Relaxed structures from a DFT study of MoBr4 adsorbed on Si-terminated tetragonal MoSi2(112) precovered with 6.5 Br per nm²

They can include metastable forms and reference structures, such as a clean host or a free molecule. Learned potentials proposed many of the starting structures, and made any amorphous part.

A slab (Br12Mo25Si60, net moment 1.9 μB), relaxed in rev-vdW-DF2 with the first 48 atoms held:
97
Lattice="12.8556 0 0 -3.222 9.6417 0 0 0 30" pbc="T T F"
Si 3.178 3.18 6
Si 9.606 3.18 6
Si -0.039 6.394 6
Si 6.389 6.394 6
Si 3.172 9.608 6
Si 9.6 9.608 6
Si 5.609 2.397 6.673
Si 12.036 2.397 6.673
Si 2.392 5.611 6.673
Si 8.82 5.611 6.673
Si -0.825 8.825 6.673
Si 5.603 8.825 6.673
Mo 1.581 1.583 7.321
Mo 8.009 1.583 7.321
Mo 4.793 4.797 7.321
Mo 11.22 4.797 7.321
Mo 1.576 8.011 7.321
Mo 8.004 8.011 7.321
Si 3.982 0.769 7.968
Si 10.41 0.769 7.968
Si 0.765 3.983 7.968
Si 7.193 3.983 7.968
Si 3.977 7.197 7.968
Si 10.404 7.197 7.968
Si 3.196 3.199 8.641
Si 9.624 3.199 8.641
Si -0.02 6.413 8.641
Si 6.407 6.413 8.641
Si 3.191 9.627 8.641
Si 9.619 9.627 8.641
Mo 5.597 2.385 9.289
Mo 12.024 2.385 9.289
Mo 2.38 5.599 9.289
Mo 8.808 5.599 9.289
Mo -0.836 8.813 9.289
Mo 5.591 8.813 9.289
Si 1.57 1.571 9.937
Si 7.997 1.571 9.937
Si 4.781 4.785 9.937
Si 11.209 4.785 9.937
Si 1.564 7.999 9.937
Si 7.992 7.999 9.937
Si 4 0.787 10.609
Si 10.428 0.787 10.609
Si 0.784 4.001 10.609
Si 7.212 4.001 10.609
Si 3.995 7.215 10.609
Si 10.423 7.215 10.609
Mo 3.206 3.196 11.245
Mo 9.608 3.2 11.244
Mo -0.037 6.407 11.259
Mo 6.408 6.392 11.275
Mo 3.204 9.631 11.255
Mo 9.617 9.608 11.26
Si 2.415 5.607 11.848
Si 5.61 2.399 11.868
Si 12.005 2.4 11.893
Si 8.753 5.66 11.879
Si -0.832 8.818 11.863
Si 5.626 8.833 11.877
Si 8.04 1.622 12.603
Si -1.479 4.742 12.589
Si 1.599 1.571 12.735
Si 4.791 4.775 12.718
Si 1.579 7.998 12.752
Si 8.02 8.016 12.785
Mo 4.011 0.775 13.104
Mo 0.845 4.001 13.126
Mo 3.983 7.221 13.098
Mo 10.437 0.804 13.177
Mo -2.38 7.256 13.225
Mo 7.217 3.937 13.258
Si 3.217 3.143 13.834
Si 0.038 6.344 13.843
Si 6.274 6.609 13.837
Si 3.199 9.573 13.823
Si 9.642 9.578 13.822
Si 9.529 4.885 13.995
Si 2.529 5.596 14.448
Si -0.449 2.236 14.483
Si 5.655 2.231 14.476
Si 9.301 2.616 14.534
Si -0.526 8.751 14.46
Si 5.57 8.928 14.524
Br 6.649 5.173 15.635
Br 9.893 6.436 15.769
Br 5.375 2.116 16.725
Br -0.195 2.253 16.732
Br 2.508 5.669 16.71
Br -0.523 8.796 16.726
Br 9.002 2.63 16.78
Br 5.586 8.605 16.773
Br 5.857 5.203 19.294
Br 2.776 2.782 19.474
Mo 3.826 4.691 20.431
Br 2.363 6.571 20.364
Br 4.345 4.215 22.706

A slab (Br12Mo25Si60, net moment 1.9 μB), relaxed in rev-vdW-DF2 with the first 48 atoms held:
97
Lattice="12.8556 0 0 -3.222 9.6417 0 0 0 30" pbc="T T F"
Si 3.178 3.18 6
Si 9.606 3.18 6
Si -0.039 6.394 6
Si 6.389 6.394 6
Si 3.172 9.608 6
Si 9.6 9.608 6
Si 5.609 2.397 6.673
Si 12.036 2.397 6.673
Si 2.392 5.611 6.673
Si 8.82 5.611 6.673
Si -0.825 8.825 6.673
Si 5.603 8.825 6.673
Mo 1.581 1.583 7.321
Mo 8.009 1.583 7.321
Mo 4.793 4.797 7.321
Mo 11.22 4.797 7.321
Mo 1.576 8.011 7.321
Mo 8.004 8.011 7.321
Si 3.982 0.769 7.968
Si 10.41 0.769 7.968
Si 0.765 3.983 7.968
Si 7.193 3.983 7.968
Si 3.977 7.197 7.968
Si 10.404 7.197 7.968
Si 3.196 3.199 8.641
Si 9.624 3.199 8.641
Si -0.02 6.413 8.641
Si 6.407 6.413 8.641
Si 3.191 9.627 8.641
Si 9.619 9.627 8.641
Mo 5.597 2.385 9.289
Mo 12.024 2.385 9.289
Mo 2.38 5.599 9.289
Mo 8.808 5.599 9.289
Mo -0.836 8.813 9.289
Mo 5.591 8.813 9.289
Si 1.57 1.571 9.937
Si 7.997 1.571 9.937
Si 4.781 4.785 9.937
Si 11.209 4.785 9.937
Si 1.564 7.999 9.937
Si 7.992 7.999 9.937
Si 4 0.787 10.609
Si 10.428 0.787 10.609
Si 0.784 4.001 10.609
Si 7.212 4.001 10.609
Si 3.995 7.215 10.609
Si 10.423 7.215 10.609
Mo 3.206 3.197 11.244
Mo 9.608 3.2 11.244
Mo -0.036 6.407 11.258
Mo 6.408 6.393 11.278
Mo 3.203 9.632 11.257
Mo 9.617 9.608 11.261
Si 5.61 2.399 11.868
Si 12.005 2.4 11.894
Si 2.415 5.606 11.851
Si 8.752 5.661 11.879
Si -0.832 8.819 11.863
Si 5.624 8.833 11.878
Si 8.039 1.622 12.601
Si -1.475 4.742 12.583
Si 1.599 1.571 12.735
Si 4.792 4.776 12.72
Si 1.579 8 12.749
Si 8.022 8.019 12.782
Mo 4.011 0.776 13.105
Mo 0.846 4 13.127
Mo 3.98 7.222 13.1
Mo 10.436 0.802 13.177
Mo -2.379 7.255 13.22
Mo 7.218 3.935 13.257
Si 3.214 3.143 13.831
Si 0.041 6.343 13.842
Si 6.269 6.622 13.836
Si 3.193 9.581 13.826
Si 9.645 9.577 13.825
Si 9.537 4.872 13.984
Si -0.45 2.235 14.483
Si 5.634 2.252 14.482
Si 9.296 2.609 14.536
Si 2.531 5.595 14.463
Si -0.519 8.744 14.458
Si 5.551 8.942 14.524
Br 6.675 5.192 15.626
Br 9.908 6.431 15.751
Br 5.352 2.162 16.736
Br -0.204 2.257 16.738
Br 2.538 5.604 16.727
Br -0.5 8.774 16.721
Br 8.997 2.625 16.78
Br 5.557 8.609 16.77
Br 8.943 8.632 18.792
Br 11.004 5.346 19.168
Br 7.112 5.247 19.294
Mo 9.049 6.513 19.872
Br 9.112 6.83 22.231

A slab (Br12Mo25Si60, net moment 0.7 μB), relaxed in rev-vdW-DF2 with the first 48 atoms held:
97
Lattice="12.8556 0 0 -3.222 9.6417 0 0 0 30" pbc="T T F"
Si 3.178 3.18 6
Si 9.606 3.18 6
Si -0.039 6.394 6
Si 6.389 6.394 6
Si 3.172 9.608 6
Si 9.6 9.608 6
Si 5.609 2.397 6.673
Si 12.036 2.397 6.673
Si 2.392 5.611 6.673
Si 8.82 5.611 6.673
Si -0.825 8.825 6.673
Si 5.603 8.825 6.673
Mo 1.581 1.583 7.321
Mo 8.009 1.583 7.321
Mo 4.793 4.797 7.321
Mo 11.22 4.797 7.321
Mo 1.576 8.011 7.321
Mo 8.004 8.011 7.321
Si 3.982 0.769 7.968
Si 10.41 0.769 7.968
Si 0.765 3.983 7.968
Si 7.193 3.983 7.968
Si 3.977 7.197 7.968
Si 10.404 7.197 7.968
Si 3.196 3.199 8.641
Si 9.624 3.199 8.641
Si -0.02 6.413 8.641
Si 6.407 6.413 8.641
Si 3.191 9.627 8.641
Si 9.619 9.627 8.641
Mo 5.597 2.385 9.289
Mo 12.024 2.385 9.289
Mo 2.38 5.599 9.289
Mo 8.808 5.599 9.289
Mo -0.836 8.813 9.289
Mo 5.591 8.813 9.289
Si 1.57 1.571 9.937
Si 7.997 1.571 9.937
Si 4.781 4.785 9.937
Si 11.209 4.785 9.937
Si 1.564 7.999 9.937
Si 7.992 7.999 9.937
Si 4 0.787 10.609
Si 10.428 0.787 10.609
Si 0.784 4.001 10.609
Si 7.212 4.001 10.609
Si 3.995 7.215 10.609
Si 10.423 7.215 10.609
Mo 9.605 3.2 11.239
Mo 3.177 9.618 11.238
Mo 0.008 0.002 11.282
Mo -0.012 6.396 11.309
Mo 6.403 6.411 11.267
Mo 3.202 3.22 11.36
Si 5.63 2.357 11.896
Si 12.025 2.423 11.864
Si 8.825 5.602 11.859
Si 5.596 8.791 11.87
Si 2.324 5.622 11.968
Si -0.84 8.828 12.002
Si 4.906 4.89 12.546
Si 1.636 8.027 12.526
Si 1.606 1.593 12.561
Si 8.014 1.608 12.57
Si 11.201 4.817 12.733
Si 7.88 7.972 12.833
Mo 10.375 0.811 13.051
Mo 10.355 7.204 13.107
Mo 4.051 0.793 13.193
Mo 7.239 4.012 13.21
Mo 4.005 7.253 13.212
Mo 0.789 3.897 13.27
Si 12.578 0.153 13.728
Si 6.426 0.112 13.813
Si 9.584 3.17 13.839
Si -0.223 6.727 13.903
Si 6.28 6.354 14.11
Si 5.029 2.969 14.246
Si 3.081 4.84 14.218
Si 8.696 5.869 14.436
Si 11.775 2.517 14.506
Si 5.498 9.21 14.46
Si 2.555 2.398 14.627
Si 0.721 8.672 14.975
Br -2.573 8.675 15.44
Br 7.908 2.852 15.606
Br 0.234 5.158 15.616
Br 2.864 7.583 15.652
Mo 3.857 3.741 16.418
Br 5.641 5.554 16.532
Br 9.152 5.784 16.677
Br 5.801 9.117 16.703
Br 11.42 2.329 16.751
Br 1.899 2.019 16.872
Br 0.172 8.469 17.219
Br 5.332 1.949 17.278
Br 2.694 5.101 18.134

A slab (Br12Mo25Si60, net moment 1.9 μB), relaxed in rev-vdW-DF2 with the first 48 atoms held:
97
Lattice="12.8556 0 0 -3.222 9.6417 0 0 0 30" pbc="T T F"
Si 3.178 3.18 6
Si 9.606 3.18 6
Si -0.039 6.394 6
Si 6.389 6.394 6
Si 3.172 9.608 6
Si 9.6 9.608 6
Si 5.609 2.397 6.673
Si 12.036 2.397 6.673
Si 2.392 5.611 6.673
Si 8.82 5.611 6.673
Si -0.825 8.825 6.673
Si 5.603 8.825 6.673
Mo 1.581 1.583 7.321
Mo 8.009 1.583 7.321
Mo 4.793 4.797 7.321
Mo 11.22 4.797 7.321
Mo 1.576 8.011 7.321
Mo 8.004 8.011 7.321
Si 3.982 0.769 7.968
Si 10.41 0.769 7.968
Si 0.765 3.983 7.968
Si 7.193 3.983 7.968
Si 3.977 7.197 7.968
Si 10.404 7.197 7.968
Si 3.196 3.199 8.641
Si 9.624 3.199 8.641
Si -0.02 6.413 8.641
Si 6.407 6.413 8.641
Si 3.191 9.627 8.641
Si 9.619 9.627 8.641
Mo 5.597 2.385 9.289
Mo 12.024 2.385 9.289
Mo 2.38 5.599 9.289
Mo 8.808 5.599 9.289
Mo -0.836 8.813 9.289
Mo 5.591 8.813 9.289
Si 1.57 1.571 9.937
Si 7.997 1.571 9.937
Si 4.781 4.785 9.937
Si 11.209 4.785 9.937
Si 1.564 7.999 9.937
Si 7.992 7.999 9.937
Si 4 0.787 10.609
Si 10.428 0.787 10.609
Si 0.784 4.001 10.609
Si 7.212 4.001 10.609
Si 3.995 7.215 10.609
Si 10.423 7.215 10.609
Mo 3.206 3.197 11.245
Mo 9.608 3.2 11.243
Mo -0.036 6.406 11.259
Mo 6.408 6.393 11.276
Mo 3.204 9.632 11.257
Mo 9.617 9.608 11.256
Si 5.61 2.399 11.869
Si 12.006 2.4 11.893
Si 2.415 5.607 11.852
Si 8.752 5.659 11.877
Si -0.831 8.819 11.861
Si 5.625 8.833 11.877
Si 8.04 1.622 12.604
Si -1.478 4.742 12.586
Si 1.598 1.571 12.734
Si 4.791 4.775 12.721
Si 1.579 8 12.751
Si 8.019 8.016 12.779
Mo 4.01 0.775 13.104
Mo 0.845 4 13.129
Mo 3.982 7.222 13.102
Mo 10.439 0.802 13.173
Mo -2.379 7.257 13.218
Mo 7.217 3.936 13.259
Si 3.215 3.142 13.833
Si 0.039 6.345 13.844
Si 6.272 6.61 13.839
Si 3.198 9.578 13.827
Si 9.642 9.576 13.816
Si 9.529 4.887 13.99
Si -0.444 2.23 14.486
Si 5.643 2.24 14.483
Si 9.307 2.62 14.527
Si 2.53 5.593 14.461
Si -0.531 8.751 14.457
Si 5.572 8.931 14.522
Br 6.658 5.176 15.635
Br 9.874 6.46 15.747
Br 5.366 2.141 16.735
Br -0.196 2.176 16.735
Br 2.536 5.609 16.729
Br -0.537 8.798 16.72
Br 9.011 2.637 16.776
Br 5.613 8.618 16.774
Br -0.953 5.38 18.804
Br 8.101 6.192 19.058
Mo 9.951 5.145 20.143
Br 9.486 2.842 20.532
Br 10.317 6.237 22.227

A slab (Br12Mo25Si60, net moment 0.7 μB), relaxed in rev-vdW-DF2 with the first 48 atoms held:
97
Lattice="12.8556 0 0 -3.222 9.6417 0 0 0 30" pbc="T T F"
Si 3.178 3.18 6
Si 9.606 3.18 6
Si -0.039 6.394 6
Si 6.389 6.394 6
Si 3.172 9.608 6
Si 9.6 9.608 6
Si 5.609 2.397 6.673
Si 12.036 2.397 6.673
Si 2.392 5.611 6.673
Si 8.82 5.611 6.673
Si -0.825 8.825 6.673
Si 5.603 8.825 6.673
Mo 1.581 1.583 7.321
Mo 8.009 1.583 7.321
Mo 4.793 4.797 7.321
Mo 11.22 4.797 7.321
Mo 1.576 8.011 7.321
Mo 8.004 8.011 7.321
Si 3.982 0.769 7.968
Si 10.41 0.769 7.968
Si 0.765 3.983 7.968
Si 7.193 3.983 7.968
Si 3.977 7.197 7.968
Si 10.404 7.197 7.968
Si 3.196 3.199 8.641
Si 9.624 3.199 8.641
Si -0.02 6.413 8.641
Si 6.407 6.413 8.641
Si 3.191 9.627 8.641
Si 9.619 9.627 8.641
Mo 5.597 2.385 9.289
Mo 12.024 2.385 9.289
Mo 2.38 5.599 9.289
Mo 8.808 5.599 9.289
Mo -0.836 8.813 9.289
Mo 5.591 8.813 9.289
Si 1.57 1.571 9.937
Si 7.997 1.571 9.937
Si 4.781 4.785 9.937
Si 11.209 4.785 9.937
Si 1.564 7.999 9.937
Si 7.992 7.999 9.937
Si 4 0.787 10.609
Si 10.428 0.787 10.609
Si 0.784 4.001 10.609
Si 7.212 4.001 10.609
Si 3.995 7.215 10.609
Si 10.423 7.215 10.609
Mo 9.619 3.192 11.241
Mo 9.609 9.634 11.213
Mo 3.209 3.198 11.331
Mo -0.014 6.396 11.28
Mo 6.413 6.405 11.255
Mo 3.159 9.63 11.287
Si 5.636 2.345 11.946
Si 12.037 2.369 11.886
Si 2.337 5.616 11.948
Si 8.8 5.619 11.864
Si 5.635 8.805 11.877
Si -0.86 8.867 11.883
Si 1.571 1.61 12.532
Si 4.898 4.877 12.516
Si 8.04 1.597 12.614
Si 11.234 4.807 12.697
Si 1.625 8.049 12.728
Si 8.033 8.044 12.653
Mo 10.438 0.793 13.121
Mo 4.036 7.186 13.094
Mo 10.393 7.252 13.076
Mo 0.792 3.913 13.244
Mo 7.278 4.032 13.203
Mo 3.887 0.859 13.257
Si -0.166 6.843 13.787
Si 3.614 9.479 13.828
Si 9.655 3.145 13.856
Si 6.38 6.341 14.078
Si 4.983 3.131 14.253
Si 3.097 5.164 14.333
Si 9.171 5.57 14.445
Si 9.318 9.358 14.376
Si 12.068 2.279 14.482
Si -1.122 9.087 14.515
Si 2.538 2.645 14.645
Si 5.882 8.696 14.559
Br 5.273 0.258 15.484
Br 0.352 5.348 15.471
Br 7.789 2.789 15.572
Mo 3.937 3.947 16.466
Br 5.874 5.625 16.47
Br 8.696 8.812 16.51
Br 11.531 2.587 16.678
Br 9.503 5.497 16.676
Br -0.713 8.478 16.705
Br 5.264 9.036 16.745
Br 2.02 2.248 16.968
Br 2.735 5.708 17.716
Br 5.338 2.583 17.969
